Calculated properties

At the DFT (r2SCAN) level, C-doped Ir Σ5 (310)[001] symmetric tilt grain boundary (fcc) (solute coverage of one atom per 0.94 nm²) (remark: this method missed its lab check) shows a solute trapping energy at the most stable trap site relative to an interstitial site in bulk Ir, negative if trapped of -1.92 eV.